| crystal | symmetry | system | method | remark | result |
|---|---|---|---|---|---|
| reaction AlH* → Al* + H* on Al-terminated γ-TiAl(110) | - | - | RPBE//rev-vdW-DF2 | this method puts whole depositions too far uphill | reaction energy (each species adsorbed separately) 0.26 eV |
| reaction NH* + O* → OH* + N* on N/Ti-terminated TiN(100) | - | - | harmonic transition-state theory on RPBE//rev-vdW-DF2 | - | log10 of the forward rate constant in s⁻¹ (200 °C, per site at unit coverages) -5.1; log10 of the forward rate constant in s⁻¹ (300 °C, per site at unit coverages) -2.1; log10 of the forward rate constant in s⁻¹ (400 °C, per site at unit coverages) -0.1; log10 of the backward rate constant in s⁻¹ (300 °C, per site at unit coverages) 9.5 |
| amorphous MoO3 with 4.1 OH/nm² (model of the native oxide on Mo) | - | reaction [C4H9O3P]H* + MoO2Cl2 → [C4H9O3P]MoO2Cl* + HCl at a full inhibitor layer of butylphosphonic acid (bound by BuPO3H2 + OH* → PC4H10O3* + H2O; 3.4 per nm²), less one molecule per cell,, lateral cell area: 1.46 nm² | rev-vdW-DF2//r2SCAN+rVV10 | not checked against measurements; a structure isn't fully relaxed; from a constrained structure, not a true saddle; one patch of a glass that a learned potential made; the reference layer relaxed to a lower form | transition-state energy (relative to the separated reactants) 0.18 eV; activation barrier (from the adsorbed state) 0.74 eV |
| interstitially incorporated In in amorphous SiO2 | - | net charge 0, mean of per-cell minimum-energy sites | DFT (r2SCAN) | a learned potential made the glass | Bader charge of In 0.15 e; net spin moment 1 μB |
| Si-terminated HfSi(210) (lattice constants b < c < a) with adsorbed CH3NH2 | - | - | RPBE//rev-vdW-DF2 | the same calculation in rev-vdW-DF2 missed its lab check on binding energies | harmonic free energy of adsorption at 10 Pa (200 °C) 0.33 eV; harmonic free energy of adsorption at 10 Pa (300 °C) 0.57 eV; harmonic free energy of adsorption at 10 Pa (400 °C) 0.81 eV |
| alpha-aluminum(III) oxide | R-3c, rhombohedral | C-for-O substitution adjacent to the O vacancy (C_O–V_O), charge +1, spin 1/2, about C1 symmetry, nucleus: O with 4 Al at 1.86 to 1.99 Å, 2.67 Å from the atom with the most spin | hybrid DFT (HSE06) | - | isotropic ¹⁷O hyperfine coupling a -25.5 MHz; axial ¹⁷O hyperfine coupling b (A∥ = a + 2b) -5.34 MHz; quadrupole coupling eQVzz/h of ¹⁷O 2.19 MHz; field-gradient asymmetry η 0.77; net spin on the atom (in its Voronoi cell) 0.035 electrons; net s spin on the atom (in its PAW sphere) 0.003 electrons |
| gaseous SiCl3OCH(CH3)2 | - | - | PBE0-D3(BJ) | - | longest Si-Cl distance 2.04 Å |
| CoI2 adsorbed on Co(0001) | - | - | optB88-vdW//rev-vdW-DF2 | the same calculation in rev-vdW-DF2 missed its lab check | adsorption energy (negative if bound) -4.07 eV; formation energy (against Co(s), HI(g) and H2(g)) -3.20 eV |
| Zn replacing one Ge atom in isolated 1L puckered GeSe | - | - | hybrid DFT (HSE06) | a charge is only barely stable; such values missed their lab check | transition level above valence band (0/-1) 1.85 eV; transition level below conduction band (0/-1) 0.05 eV; transition level relative to the vacuum level (0/-1) -3.26 eV |
| the gas-phase dissociative electron attachment e⁻ + SnMe2(OH)2 → SnMe2(OH)⁻ + OH | - | - | B2GP-PLYP-D3(BJ)//ωB97X-D3(BJ) | not checked against measurements | thermochemical threshold energy at 0 K 2.17 eV |
| wurtzite AlN containing 25 at.% scandium relative to total cations | - | (0001) film, +2% biaxial strain, one Al36Sc12N48 SQS, single-domain | r2SCAN+rVV10 | not checked against measurements | piezoelectric constant e33 2.88 C/m²; piezoelectric constant e31 -0.66 C/m²; piezoelectric constant e15 -0.14 C/m²; piezoelectric constant e31,f of a clamped film -2.48 C/m² |
| clean Si(001)-(2×1) surface | - | reaction BH3(g) → BH2* + H* (dissociative adsorption; BH2 goes to the Sn atom and H to the Si atom) at the two atoms of one dimer (bare Si and bare Sn), 2.36 nm² slab cell | RPBE//r2SCAN+rVV10 | r2SCAN+rVV10 missed its lab check on barriers | activation barrier (from the adsorbed state) 0.27 eV; transition-state energy (relative to the separated reactants) -0.89 eV; reverse barrier 0.19 eV |